Computed values

* (2×1) reconstruction of clean Si(001), band of the rock of AsH2 bonded to Si (one mode per cell) at the reacting site after the step AsH3(g) → AsH2* + H* (at the two atoms of one dimer (bare Si and bare Si)), 2.4 nm² supercell: PBEsol (remark: the product may have lower forms) harm. freq. 606 1/cm
* α-cristobalite SiO2(101) with 4.9 single silanols per nm², band of the O-H stretch of OH bonded to Si (2 modes per cell) at the reacting site before the step Mo(CO)6 → Mo(CO)5* + CO, 1.6 nm² cell: rev-vdW-DF2 (remark: such values missed their lab check in r2SCAN+rVV10) intensity-weighted ⟨ν̃_harm⟩ 3621 1/cm